Simulation summary

Calculations on a 2D sheet of MoTe2 (biaxially strained in plane by -0.5%) with DFT (PBE) (remark: without LO-TO splitting) yield a highest-frequency Γ mode without LO–TO splitting of 284 1/cm.
Calculations on NaAu3Se2 in P-3m1 with PBEsol+D3(BJ) yield an electron effective mass m* of 0.22 mₑ.